Simulation summary

Crystal; Symmetry; Method; Result; expt.
AlMgNaF6; #149; r²SCAN; volume 11.8 Å³/atom; -
SnS, doped with 10^20.2 cm⁻³ Tl, grown at 500 °C with anion share 1; -; VASP (PBEsol); "base-10 logarithm of the hole concentration per cm³ 20.21; thermal ionisation energy of the acceptor 0.00138 eV; log10 of the compensating charge density in cm⁻³ 14.37; chemical-potential supersaturation -0.203 eV"; -
Si: silicon with 5 H added, structure dc1624; -; our DFT code (PBEsol); energy relative to the initial configuration -1.04 eV; -
LaGdAc2O6; C2/m; r²SCAN; volume 16.9 Å³/atom; -
ZrOSe; #62; the learned potential PET-MAD, at its own relaxed structure and not DFT's; "MLIP-relaxed volume 16.74 Å³/atom; formation energy from a machine learning potential at its own optimized geometries -2.556 eV per atom; ML-potential decomposition energy (negative if stable, all structures relaxed with the same potential) 110 meV per atom"; -
Ag2WS4 (silver tetrathiotungstate); #121; r2SCAN+rVV10; "ρ 5.23 g/cm³; signed distance to the hull of all other phases (positive above) 106 meV per atom; crystal binding energy relative to isolated atoms 4.21 eV per atom"; -
AlIn3Sb4 subjected to a strain of −2%; -; golden rule on k·p from HSE with spin-orbit coupling, exact exchange interpolated by composition; bimolecular recombination coefficient B 2.17 10⁻¹⁰ cm³/s; -
CoLuGe3; #65; r²SCAN; volume 17.3 Å³/atom; -
Zn3Rb2S4; #72; r²SCAN; formation energy from the elements -1.16 eV per atom; -
ZrO2: monoclinic ZrO2 with 1 C and 2 Y added, and 2 Zr removed, structure d99a09; -; our DFT code (PBEsol); energy relative to the initial configuration -0.97 eV; -
In5CuS8; #216; r2SCAN+rVV10; formation energy from the elements -0.75 eV per atom; -
InSr3P3; #62; r2SCAN+rVV10; "ρ 4.08 g/cm³; signed distance to the hull of all other phases (positive above) -29 meV per atom; crystal binding energy relative to isolated atoms 3.90 eV per atom"; density 4.06 g/cm³ (orthorhombic, X-ray density)